According to HSE06 hybrid DFT, S on O's site in monoclinic ZrO2 in P21/c (charge -1, spin 1/2, on the O site with 3 Zr at a mean 2.09 Å, about C1 symmetry, nucleus: Zr with 7 O at 2.06 to 2.30 Å, 5.63 Å from the atom with the most spin) (remark: hardly checked against measurements for such a metal; much of the isotropic part may be the PAW potential's error; the isotropic part is numerically unsure by about 3 MHz; the orbital term is left out, and may be large; the isotropic part lacks core polarization) has a ⁹¹Zr principal hyperfine coupling constant of smallest magnitude of -4.45 MHz, a ⁹¹Zr principal hyperfine coupling constant of intermediate magnitude of -5.20 MHz and a ⁹¹Zr hyperfine interaction tensor eigenvalue of greatest magnitude of -5.53 MHz.

According to HSE06 hybrid DFT, substitutional yttrium on the zirconium site (Y_Zr) in zircon (ZrSiO4) (charge +1, spin 1, about C1 symmetry, nucleus: Zr with 8 O at 2.06 to 2.31 Å, 7.08 Å from the atom with the most spin) (remark: the isotropic part is numerically unsure by about 3 MHz; the isotropic part lacks core polarization) has a ⁹¹Zr principal hyperfine coupling constant of smallest magnitude of 5.53 MHz, a ⁹¹Zr principal hyperfine coupling constant of intermediate magnitude of 5.74 MHz and a ⁹¹Zr hyperfine interaction tensor eigenvalue of greatest magnitude of 6.44 MHz.